## Si$_{2}$C (disilicon carbide) (C222$_{1}$), (010) surface plane, d$_{slab}$ = 3.7 Å
DFT (PBEsol) results
remark: doubtful: it includes the strain energy of another functional's geometry
surface energy γ: 1.22 J/m²